r²SCAN predicts that a neutral In-on-Ga antisite (site 1 of 4) in InGa4NAs4 [Cm] (30-atom cell) has an average outward breathing displacement of the defect's nearest neighbours of 0.138 angstrom and a largest host-atom relaxation distance of 0.145 angstrom.

GGA-PBEsol gives magnesium-site gallium in MgCuP [#194] (5.56% Ga-doped) a density of states within about 0.4 eV of the Fermi energy of 0.111 states/eV per atom.

GGA-PBEsol gives the Sc6Al2O(111) surface [#225] (20.2 Å thick film) a density of states within about 0.2 eV of the Fermi energy of 1.073 states/eV per atom.

HSE gives the Co5NiGa6(010) surface [#65] (12.0 Å thick film) a density of states within about 0.2 eV of the Fermi energy of 0.166 states/eV per atom, a spin polarization near the Fermi level of 47.70 % and a max. atomic spin moment m_s of 1.762 μB.

vdW-DF2 gives nitrogen-site oxygen (site 2 of 2) in CdSiN2 [#33] (1-in-16 replacement) (remark: doubtful: it includes the strain energy of another functional's geometry) a substitutional energy of -1.5 eV.

PET-OMat-S (machine-learned potential) predicts that a neutral scandium-on-yttrium antisite defect in YScRhPt [#99] (32-atom supercell, elemental reference states) has a formation enthalpy of -0.1 eV.

r2SCAN+rVV10 gives the MgMnCu2S4(100) surface [#121] (5.3 Å thick film) a density of states within about 0.2 eV of the Fermi energy of 0.305 states/eV per atom, a spin polarization near the Fermi level of 99.96 % and a max. atomic spin moment m_s of 3.482 μB.

r2SCAN+rVV10 predicts that MnPd3PtZn3 [#47] has a net spin moment of 0.6 μB/atom.

r2SCAN+rVV10 predicts that NiC2N2Se2 [#12] has a G_H of 14.37 GPa, a polycrystalline Young's modulus (Hill) of 36.68 GPa, a max. atomic spin moment m_s of 1.414 μB and a Voigt-Reuss-Hill Poisson ratio ν_VRH of 0.276.

r2SCAN+D3(BJ)-ATM gives the neutral tungsten self-interstitial in Ba2WInO6 [#225] (30-atom supercell, elemental reference states) (remark: doubtful: it includes the strain energy of another functional's geometry) a formation enthalpy of 8.4 eV.

GGA-PBEsol predicts that a neutral missing carbon atom (site 2 of 2) in Ti6TaAlC4 [#187] (supercell of 48 atoms) has a density of states within about 0.4 eV of the Fermi energy of 0.512 states/eV per atom.

vdW-DF-cx predicts that ScPdAg [#63] has a calculated band gap E_g of 0.0 eV.